Calculated properties

| compound | symmetry | case | theory | result |
|---|---|---|---|---|
| hawleyite (cadmium monosulfide) | - | [001] axis strained uniaxially by -2% | r2SCAN | E_strained − E_unstrained 0.797 meV atom⁻¹; uniaxial stress (tension positive) -0.486 GPa |
| LaZrCo2Sn2 | #164 | - | r2SCAN | softest optical mode frequency at q = 0 (negative if unstable) 101.9 1/cm |
| In2Ga5P3Bi4 | #160 | lattice fixed to that of In2Ga5P3Sb4 | PBEsol | computed VBM–CBM gap 0.00 eV |
| Ga5N2As3 | Imm2 | - | PBEsol | average volume per atom 17.4 Å³ per atom |